At the DFT (PBEsol) level, Co at the Σ5 (310)[001] symmetric tilt grain boundary in fcc Cu (replacing Cu, 1.24 solute atoms per nm²) shows a magnetic moment of the Co solute of 1.62 μ_B.